{"formula": "CH2C(CH)CH2 adsorbed on Mo(111)", "xc": "rev-vdW-DF2", "adsorbate net charge from Bader charge analysis [e]": -1.26, "adsorption-induced work function shift Δφ for a surface area of 1.2 nm² per adsorbate [eV]": -0.14, "top harmonic vibrational frequency of the adsorbed species [cm⁻¹]": 3080}
{"formula": "CF2 on 1 ML H-capped Si(110) (one H atop each top Si)", "case": "0.80 intact molecules per nm²", "xc": "r²SCAN+rVV10", "remark": "at best metastable, as a reacted form is lower in r2SCAN+rVV10; a bond of the surface opens; some Bader basins are ill defined", "Q_Bader(adsorbate), net [e]": -0.85}
{"formula": "CHCHCHC on the γ-TiAl(110) surface terminated by Al", "xc": "rev-vdW-DF2", "adsorbate net charge from Bader charge analysis [e]": -3.23, "adsorption-induced work function shift Δφ for a surface area of 1.37 nm² per adsorbate [eV]": -0.21, "top harmonic vibrational frequency of the adsorbed species [cm⁻¹]": 3032}
{"formula": "MoO2Cl2 adsorbed on fluorinated bixbyite Y2O3(111), with 3.1 bridging F per nm²", "case": "coverage 0.52 per nm², intact", "xc": "r²SCAN+rVV10", "remark": "at best metastable, as a reacted form is lower in r2SCAN+rVV10", "Q_Bader(adsorbate), net [e]": -0.40, "adsorbate-induced shift of the vacuum level [eV]": 0.69}
{"formula": "NH3 adsorbed on the α-cristobalite SiO2 (101) surface (4.9 single silanols nm⁻²)", "case": "0.61 intact molecules per nm²", "xc": "r²SCAN+rVV10", "Q_Bader(adsorbate), net [e]": 0.09, "adsorbate-induced shift of the vacuum level [eV]": -0.35}
{"formula": "CH3CH2C(C)(O)CHCC adsorbed on Ru(10-15)", "xc": "rev-vdW-DF2", "adsorbate net charge from Bader charge analysis [e]": -1.67, "adsorption-induced work function shift Δφ for a surface area of 1.35 nm² per adsorbate [eV]": -0.13, "top harmonic vibrational frequency of the adsorbed species [cm⁻¹]": 3015}
{"formula": "Mo((CH3)3CN)(N(CH3)2) adsorbed on Si-terminated Mo3Si(110)", "xc": "rev-vdW-DF2", "adsorbate net charge from Bader charge analysis [e]": -0.96, "adsorption-induced work function shift Δφ for a surface area of 1.35 nm² per adsorbate [eV]": -0.94, "top harmonic vibrational frequency of the adsorbed species [cm⁻¹]": 3010}
{"formula": "cyclo[C(CH2CH3)CH2CH2CH2CH2] adsorbed on Ni/Si-terminated NiSi(010) (axes b < a < c)", "xc": "rev-vdW-DF2", "adsorbate net charge from Bader charge analysis [e]": -0.61, "adsorption-induced work function shift Δφ for a surface area of 1.16 nm² per adsorbate [eV]": -0.59, "top harmonic vibrational frequency of the adsorbed species [cm⁻¹]": 3011}
{"formula": "1,2,4-triazole adsorbed on hydroxylated α-Al2O3(0001), with 15.3 bridging OH per nm²", "case": "0.73 intact molecules per nm²", "xc": "r²SCAN+rVV10", "Q_Bader(adsorbate), net [e]": -0.02, "adsorbate-induced shift of the vacuum level [eV]": 0.57}
{"formula": "SiCl2I* on Si-terminated C54-TiSi2(111)", "xc": "rev-vdW-DF2", "adsorbate net charge from Bader charge analysis [e]": -0.49, "adsorption-induced work function shift Δφ for a surface area of 1.36 nm² per adsorbate [eV]": 0.49, "top harmonic vibrational frequency of the adsorbed species [cm⁻¹]": 465}
{"formula": "AlMe2Cl adsorbed on fluorinated wurtzite ZnO(0001), with 5.6 bridging F per nm²", "case": "0.92 intact molecules per nm²", "xc": "r²SCAN+rVV10", "remark": "the slab has an unscreened polarization field; at best metastable, as a reacted form is lower in r2SCAN+rVV10; a bond of the surface opens", "Q_Bader(adsorbate), net [e]": 0.17, "adsorbate-induced shift of the vacuum level [eV]": -0.02}
{"formula": "Ir(cyclo[CCHCHCHCH])(C2H4)2 adsorbed on Ir(211)", "xc": "rev-vdW-DF2", "adsorbate net charge from Bader charge analysis [e]": -0.32, "adsorption-induced work function shift Δφ for a surface area of 1.82 nm² per adsorbate [eV]": -0.79, "top harmonic vibrational frequency of the adsorbed species [cm⁻¹]": 3107}
{"formula": "Co/Si-terminated CoSi(100) with adsorbed cyclo-CH2CH2CHCHCH", "xc": "rev-vdW-DF2", "adsorbate net charge from Bader charge analysis [e]": -0.69, "adsorption-induced work function shift Δφ for a surface area of 1.17 nm² per adsorbate [eV]": -0.46, "top harmonic vibrational frequency of the adsorbed species [cm⁻¹]": 3077}
{"formula": "CH2C(O)CHNCH2O adsorbed on Cu(111)", "xc": "rev-vdW-DF2", "adsorbate net charge from Bader charge analysis [e]": -1.17, "adsorption-induced work function shift Δφ for a surface area of 0.9 nm² per adsorbate [eV]": -1.14, "top harmonic vibrational frequency of the adsorbed species [cm⁻¹]": 3167}
{"formula": "Ta(HF)NF adsorbed on the nitrogen-terminated (10-11) face of epsilon-phase TaN", "xc": "rev-vdW-DF2", "adsorbate net charge from Bader charge analysis [e]": -0.01, "adsorption-induced work function shift Δφ for a surface area of 1.12 nm² per adsorbate [eV]": 0.52, "top harmonic vibrational frequency of the adsorbed species [cm⁻¹]": 2208}
{"formula": "CH2 surface species on a NbSi2(10-12) slab with silicon termination", "xc": "rev-vdW-DF2", "adsorbate net charge from Bader charge analysis [e]": -1.31, "adsorption-induced work function shift Δφ for a surface area of 1.53 nm² per adsorbate [eV]": -0.19, "top harmonic vibrational frequency of the adsorbed species [cm⁻¹]": 2968}